formula & space group & method & largest on-site spin moment [μ_B] \\
\hline
NiYCsF6 & Imma, #74 & DFT-r2SCAN & 1.760 \\